Simulation summary

epsilon-titanium monoxide, (10-10) surface, 11.4-Å-thick slab by PBE+rVV10L+U → WF 3.9 eV; vs experimental value: TiO (phase not stated): work function = 4.7 eV (photoemission spectroscopy)
tetragonal AlCo₂Fe₃ (No. 123), (110) surface, 3.9-Å-thick slab by DFT (PBEsol) → WF 4.8 eV
tetragonal CoFeO₂ (No. 123), (110) surface, 4.2-Å-thick slab by DFT (PBEsol) (remark: not the ground state) → WF 4.3 eV
TaS₂ (tantalum disulfide), sheet by optB88-vdW → WF 5.3 eV